Simulation summary

| Formula | System | Method | Remark | ν̃_harm [cm-1] |
|---|---|---|---|---|
| α-cristobalite SiO2(101) with 4.9 single silanols per nm² | band of the rock of CH3 bonded to N (mixed with the bend of NH bonded to Hf and N; the lower in wavenumber of 2 such; one mode per cell) at the reacting site after the step O-HfCl3* + Me2NNH2 → O-HfCl2(NHNMe2)* + HCl (earlier: HfCl4 binds at O-H and loses Cl as HCl), 1.6 nm² cell | rev-vdW-DF2 | such values missed their lab check in r2SCAN+rVV10; the product may have lower forms | 1117 |